With G0W0@ωB97X-D3(BJ)//ωB97X-D3(BJ), we obtain for gaseous Pt(C2H4)(CO)2 (name: dicarbonyl(ethylene)platinum) (remark: not checked against measurements) a binding energy of occupied level 1 (counted from the highest, with levels of like energy grouped) of 9.2 eV, a binding energy of occupied level 2 (counted from the highest, with levels of like energy grouped) of 9.6 eV, a binding energy of occupied level 3 (counted from the highest, with levels of like energy grouped) of 9.9 eV, a binding energy of occupied level 4 (counted from the highest, with levels of like energy grouped) of 10.1 eV, a binding energy of occupied level 5 (counted from the highest, with levels of like energy grouped) of 11.5 eV and a binding energy of occupied level 6 (counted from the highest, with levels of like energy grouped) of 13.1 eV.
Calculations on gaseous TiHCl (name: chlorohydridotitanium) with G0W0@ωB97X-D3(BJ)//ωB97X-D3(BJ) (remark: not checked against measurements) yield a binding energy of occupied level 1 (counted from the highest, with levels of like energy grouped) of 8.1 eV, a binding energy of occupied level 2 (counted from the highest, with levels of like energy grouped) of 9.2 eV, a binding energy of occupied level 3 (counted from the highest, with levels of like energy grouped) of 10.3 eV, a binding energy of occupied level 4 (counted from the highest, with levels of like energy grouped) of 10.4 eV, a binding energy of occupied level 5 (counted from the highest, with levels of like energy grouped) of 11.6 eV and a binding energy of occupied level 6 (counted from the highest, with levels of like energy grouped) of 12.5 eV.
With G0W0@ωB97X-D3(BJ)//ωB97X-D3(BJ), we obtain for gaseous Mg(EtCp)(OH) (name: (ethylcyclopentadienyl)(hydroxo)magnesium) a binding energy of occupied level 1 (counted from the highest, with levels of like energy grouped) of 8.6 eV.
With G0W0@ωB97X-D3(BJ)//ωB97X-D3(BJ), we obtain for gaseous Sb(OMe) (name: methoxoantimony) (remark: not checked against measurements) a binding energy of occupied level 1 (counted from the highest, with levels of like energy grouped) of 8.0 eV, a binding energy of occupied level 2 (counted from the highest, with levels of like energy grouped) of 8.4 eV, a binding energy of occupied level 3 (counted from the highest, with levels of like energy grouped) of 10.6 eV, a binding energy of occupied level 4 (counted from the highest, with levels of like energy grouped) of 10.8 eV, a binding energy of occupied level 5 (counted from the highest, with levels of like energy grouped) of 11.2 eV and a binding energy of occupied level 6 (counted from the highest, with levels of like energy grouped) of 13.4 eV.